DFT results

- 30 nm of Ge with 1×10²⁰ cm⁻³ Ga on 1×10¹⁷ cm⁻³ P, after 4 s at 670 °C: VASP (LDA) active doping level at the surface 9.98 10¹⁹ cm⁻³